Computed values

- reaction Ru(tmm)(CO)3(g) + HCHO(g) → Ru(s) + CH3CCH(g) + 1/2 C2H2(g) + 4 CO(g) + 3/2 H2(g), tmm: trimethylenemethane: ωB97M-V with measured sublimation enthalpies (remark: this method missed its lab check) heat of reaction at 298 K (ΔH) 3.30 eV
- the reaction Cu(hfac)(vtms)(g) + 1/2 HCOOH(g) → Cu(s) + Hhfac(g) + vtms(g) + 1/2 CO2(g), Hhfac: hexafluoroacetylacetone (enol), hfac: hexafluoroacetylacetonate, vtms: vinyltrimethylsilane, SiC5H12: ωB97M(2) with measured sublimation enthalpies (remark: the same calculation in ωB97M-V missed its lab check) heat of reaction at 298 K (ΔH) 0.31 eV